Simulation summary

Formula	Space group	Theory	Remark	Result
Ca2CrNbO6	P2_1/c	r²SCAN+U	-	formation energy -3.1 eV per atom
Sc2Ni2Cu	Immm	anisotropic Eliashberg theory in r²SCAN	-	superconducting temperature by anisotropic Eliashberg theory in r2SCAN, with any correction for spin-orbit coupling 0.0 K
NiMnF6	R-3	Boltzmann equation in r²SCAN+U	-	share of the lattice thermal conductivity that is tunnelling between modes at 300 K by the Boltzmann equation in r2SCAN+U 2.97 %; mean width of the phonons, as a share of their frequency, at 300 K by the Boltzmann equation in r2SCAN+U 1.86 %
Er4Os7Ge6	Im-3m	r2SCAN	4f levels left out	computed band gap 0.0 eV